DFT results

Formula; Symmetry; Functional; Result
sodium zinc orthosilicate (Na2ZnSiO4); Pc; r2SCAN+rVV10; "highest piezoelectric coupling k² for thickness-longitudinal vibration 10.3 %; maximum longitudinal piezoelectric strain coefficient 13.6 pC/N; piezoelectric coefficient e_33 along the direction of its maximum 0.91 C m⁻²; highest e31,f of a substrate-clamped film 1.07 C m⁻²; maximum longitudinal piezoelectric voltage coefficient 185.1 mV m/N; max. harvester FoM e31,f²/ε 18.6 GPa"
alpha-MnMoO4; C2/m; a symmetry test for piezoelectricity; "highest piezoelectric coupling k² for thickness-longitudinal vibration 0.0 %; maximum longitudinal piezoelectric strain coefficient 0.0 pC/N; magnitude of the longitudinal piezoelectric coefficient d_33 along c 0.0 pC/N; piezoelectric coefficient e_33 along the direction of its maximum 0.00 C m⁻²; highest e31,f of a substrate-clamped film 0.00 C m⁻²; maximum longitudinal piezoelectric voltage coefficient 0.0 mV m/N"
K3GdI6; P2_1/c; a symmetry test for piezoelectricity; "highest piezoelectric coupling k² for thickness-longitudinal vibration 0.0 %; maximum longitudinal piezoelectric strain coefficient 0.0 pC/N; magnitude of the longitudinal piezoelectric coefficient d_33 along c 0.0 pC/N; piezoelectric coefficient e_33 along the direction of its maximum 0.00 C m⁻²; highest e31,f of a substrate-clamped film 0.00 C m⁻²; maximum longitudinal piezoelectric voltage coefficient 0.0 mV m/N"
Sr3GeO5; I4cm; r2SCAN meta-GGA; "highest piezoelectric coupling k² for thickness-longitudinal vibration 11.6 %; maximum longitudinal piezoelectric strain coefficient 17.8 pC/N; piezoelectric coefficient e_33 along the direction of its maximum 2.09 C m⁻²; highest e31,f of a substrate-clamped film 0.67 C m⁻²; maximum longitudinal piezoelectric voltage coefficient 64.0 mV m/N; max. harvester FoM e31,f²/ε 2.3 GPa"
LuGaO3; P63cm; r2SCAN meta-GGA; "highest piezoelectric coupling k² for thickness-longitudinal vibration 0.0 %; maximum longitudinal piezoelectric strain coefficient 0.5 pC/N; piezoelectric coefficient e_33 along the direction of its maximum 0.11 C m⁻²; highest e31,f of a substrate-clamped film 0.12 C m⁻²; maximum longitudinal piezoelectric voltage coefficient 4.6 mV m/N; max. harvester FoM e31,f²/ε 0.1 GPa"
Ag2MnGeS4; I-4; r2SCAN, with HSE06's ε∞; "highest piezoelectric coupling k² for thickness-longitudinal vibration 1.5 %; maximum longitudinal piezoelectric voltage coefficient 105.2 mV m/N; max. harvester FoM e31,f²/ε 2.2 GPa; k²_max (thickness-shear mode) 8.0 %"
Sm3GaS6; Cmc2_1; r2SCAN meta-GGA; "highest piezoelectric coupling k² for thickness-longitudinal vibration 0.1 %; maximum longitudinal piezoelectric strain coefficient 1.4 pC/N; piezoelectric coefficient e_33 along the direction of its maximum 0.09 C m⁻²; highest e31,f of a substrate-clamped film 0.19 C m⁻²; maximum longitudinal piezoelectric voltage coefficient 11.9 mV m/N; max. harvester FoM e31,f²/ε 0.3 GPa"
ordered Mg0.4Cd0.6Se; I-4m2; r2SCAN meta-GGA; "highest piezoelectric coupling k² for thickness-longitudinal vibration 0.8 %; maximum longitudinal piezoelectric strain coefficient 4.8 pC/N; piezoelectric coefficient e_33 along the direction of its maximum 0.22 C m⁻²; highest e31,f of a substrate-clamped film 0.21 C m⁻²; maximum longitudinal piezoelectric voltage coefficient 62.0 mV m/N; max. harvester FoM e31,f²/ε 0.6 GPa"
ordered In0.5Al0.5N; Pna2_1; r2SCAN meta-GGA; "highest piezoelectric coupling k² for thickness-longitudinal vibration 4.3 %; maximum longitudinal piezoelectric strain coefficient 5.37 pC/N; piezoelectric coefficient e_33 along the direction of its maximum 1.20 C m⁻²; highest e31,f of a substrate-clamped film 0.99 C m⁻²; maximum longitudinal piezoelectric voltage coefficient 49.5 mV m/N; max. harvester FoM e31,f²/ε 9.6 GPa"
NiRhTeO6; P4_2nm; PBEsol+U; "highest piezoelectric coupling k² for thickness-longitudinal vibration 0.3 %; maximum longitudinal piezoelectric strain coefficient 2.1 pC/N; piezoelectric coefficient e_33 along the direction of its maximum 0.33 C m⁻²; highest e31,f of a substrate-clamped film 0.64 C m⁻²; maximum longitudinal piezoelectric voltage coefficient 12.4 mV m/N; max. harvester FoM e31,f²/ε 2.5 GPa"
ordered Mg0.8Cd0.2S; I-4m2; r2SCAN meta-GGA; "highest piezoelectric coupling k² for thickness-longitudinal vibration 2.0 %; maximum longitudinal piezoelectric strain coefficient 5.8 pC/N; piezoelectric coefficient e_33 along the direction of its maximum 0.35 C m⁻²; highest e31,f of a substrate-clamped film 0.32 C m⁻²; maximum longitudinal piezoelectric voltage coefficient 92.3 mV m/N; max. harvester FoM e31,f²/ε 1.7 GPa"
Ba2Lu2O5; Ima2; r2SCAN meta-GGA; "highest piezoelectric coupling k² for thickness-longitudinal vibration 1.1 %; maximum longitudinal piezoelectric strain coefficient 4.2 pC/N; piezoelectric coefficient e_33 along the direction of its maximum 0.46 C m⁻²; highest e31,f of a substrate-clamped film 0.89 C m⁻²; maximum longitudinal piezoelectric voltage coefficient 33.2 mV m/N; max. harvester FoM e31,f²/ε 4.4 GPa"